rhombohedral ScAlO3 (R3c, No. 161) by PBE → elastic Debye temperature θD 763.8 K
monoclinic CdZn3O4 (Cm, No. 8) by PBEsol → elastic Debye temperature θD 321.3 K
BaSrHf2O6 (Fm-3m) by SevenNet-l3i5 (machine-learned potential) → elastic Debye temperature θD 481.3 K
rhombohedral CoIrNi2Si8 (R-3m, No. 166) by PBEsol → elastic Debye temperature θD 457.0 K